Simulation summary

r²SCAN gives a Ga atom (with a share of the trapped electrons; neighbours O at 1.94, 1.97 and 2.06 Å; nearest metal Zn at 2.44 Å; 3.0 Å from the defect) at interstitial H (charge -1; as a hydroxyl; nearest metals Ga at 2.4 Å, Zn at 2.7 Å, Ga at 2.7 Å, Ga at 3.0 Å and Zn at 3.1 Å) in amorphous Ga-Zn oxide (Ga:Zn = 2:1) (remark: such values missed their lab check; a learned potential made the glass; metals trap two of the electrons) a ⁷¹Ga quadrupole coupling constant (C_Q) of -23.7 MHz and a η (EFG) of 0.82.

rev-vdW-DF2 gives the reaction Ir(cod)(Cp)* → Ir(cyclo[CCHCHCHCH])(cod)* + H* on Ir(211) precovered with 5.5 H per nm² (1.82 nm² cell, cod: 1,5-cyclooctadiene) (remark: the barrier may be far too high, as the path may not begin at the reactant's lowest pose) a length of the breaking C-H bond in the transition state of 1.36 angstrom, a TS imaginary mode frequency with a frozen slab (absolute value) of 192 cm-1, a transition-state net Bader charge of the adsorbate of 0.04 e and a ZPE correction to the forward barrier of -0.26 eV.

HSE06 ΔSCF on r2SCAN+rVV10 geometries predicts that a surface Cu atom (bonded to H and O; 1.1 Å below the adsorbate-free surface's top heavy atom; one of 3 alike) beside reacted trisilylamine (split into H8NSi3 (on Cu and O) and H (on Cu)) on clean Cu$_{2}$O(111) slab (areal coverage of 0.81 per square nanometer) (remark: its lab check passed, but had no case like this; another termination may be more stable; the surface is metastable, as it has a lower form; other products may be lower; less sure for a transition metal in a compound) has a Cu 2p3/2 binding energy shift relative to the substrate peak of 0.67 eV.

LDA gives a parallel-stacked MgBr$_{2}$ (top)/ZrSe$_{2}$ (bottom) bilayer in the AbC BcA configuration (stacking listed bottom to top, anions in uppercase, layers strained to a common in-plane lattice constant) (remark: not checked against measurements) an E$_{VBM}$ − E$_{vac}$ (top side) of -5.614 eV and an E$_{CBM}$ − E$_{vac}$ (top side) of -5.316 eV.

RPBE on r2SCAN geometries predicts that Au diffusion by exchange with a vacancy in Nb$_{2}$N (niobium nitride) (space group P$\bar{3}$1m, no. 162) (occupying the Nb lattice site, associated with a missing Nb atom) (remark: the same calculation in r2SCAN missed its lab check) has an activation energy of diffusion at a fixed vacancy concentration of 2.75 eV.

r2SCAN on HSE06 geometries predicts that a pair made of F substituting for O and Mg substituting for Al in theta-Al$_{2}$O$_{3}$ (charge -1, spin 1/2, on the O site with 3 Al at a mean 1.83 Å and the Al site with 6 O at a mean 1.93 Å, about C1 symmetry, nucleus: F with 2 Al at 1.85 to 1.89 Å and 1 Mg at 2.14 Å, part of the defect, 1.89 Å from the atom with the most spin) (remark: this charge is never the stable one) has a spin density integrated over the atom's Voronoi cell of 0.080 electrons.

TASK gives an O vacancy near the (1$\bar{1}$00)-oriented 4H-SiC/SiO$_{2}$ interface (2.0 Å deep in the a-SiO$_{2}$ layer measured from interface 1, bonded to 2 Si) (remark: one site in one model; one charge is only metastable; a nearby site is lower; a lower state of another sort isn't counted; the carrier is trapped on other atoms nearby; the same calculation in HSE06 missed its lab check) a -1/-2 trap level above the valence band edge of 4H-SiC of 3.83 eV.

HSE06 on r2SCAN geometries gives an O atom (bonded to 3 In and 1 Zn; 3.55 Å from the defect) at an O vacancy holding one H (charge +1; as H on metal; the missing O was bonded to 1 In, 2 Ga and 1 Zn; nearest metals Ga at 1.9 Å, In at 2.4 Å, Zn at 2.5 Å, Ga at 2.6 Å and Ga at 3.5 Å) in a-In–Ga–Zn–O with cation ratio In:Ga:Zn = 3:2:1 (remark: such values missed their lab check; a learned potential made the glass) an electric quadrupole coupling constant C_Q of the O-17 nucleus of -2.14 MHz.

HSE06 predicts that Tc substituting for Ga in alpha-GaN (charge +2, spin 1, about C3v symmetry, nucleus: Tc with 4 N at 1.90 to 1.92 Å, part of the defect and with the most spin) has a spin density integrated over the atom's Voronoi cell of 1.448 electrons, a N$_{s}$↑ − N$_{s}$↓ in the atom's PAW sphere of 0.008 electrons, a spin-up minus spin-down p occupation in the atom's PAW sphere of -0.005 electrons, a N$_{d}$↑ − N$_{d}$↓ in the atom's PAW sphere of 1.386 electrons and an atomic f spin population ρ$_{f}$ (PAW sphere) of -0.001 electrons.

r2SCAN molecular dynamics predicts that the S knock-on in WS$_{2}$ (tungsten sulfide) (2H phase, one run with a 9.09 eV PKA bonded to 3 W atoms, 150-atom cell at 0 K, r2SCAN+rVV10 lattice constants, PKA launched ~3° off [000$\bar{1}$] and 128° from the vector to a bonded neighbour, aimed 0.2 Å wide of the W atom 4.7 Å in front) has a PE at 4.37 fs, referenced to the perfect lattice of 0.68 eV, a PE at 5.95 fs, referenced to the perfect lattice of 1.14 eV, a PE at 9.26 fs, referenced to the perfect lattice of 2.20 eV, a PE at 12.83 fs, referenced to the perfect lattice of 3.34 eV, a PE at 18.92 fs, referenced to the perfect lattice of 5.08 eV and a PE at 26.47 fs, referenced to the perfect lattice of 6.74 eV.

rev-vdW-DF2 + harmonic transition-state theory predicts that outward O diffusion at TiSi(210) (Si/Ti termination) (axes b < c < a, 1.0 O atoms/nm², from its most stable site 2.15 to 4.3 Å deep to that up to 2.15 Å deep) (remark: not checked against measurements) has a log₁₀ k (T = 200 °C, k in s⁻¹) of 8.6, a log₁₀ k (T = 300 °C, k in s⁻¹) of 9.4 and a log₁₀ k (T = 400 °C, k in s⁻¹) of 9.9.

r²SCAN predicts that an ordered alloy with Zr on 1 of 16 Ru sites in Ru (space group P63/mmc) (neutral Ru15Zr cell of symmetry P-6m2, in tension along [0001], other stresses relaxed) (remark: run without spin, though a magnetic state lies lower at the highest stress) has a volume strain ε$_{V}$ in tension at ε = 1% of 0.5 %, a volume strain ε$_{V}$ in tension at ε = 2.5% of 1.3 %, a volume strain ε$_{V}$ in tension at ε = 5% of 2.8 %, a volume strain ε$_{V}$ in tension at ε = 7.5% of 4.3 %, a volume strain ε$_{V}$ in tension at ε = 8.8% of 5.0 % and a volume strain ε$_{V}$ in tension at ε = 10% of 5.8 %.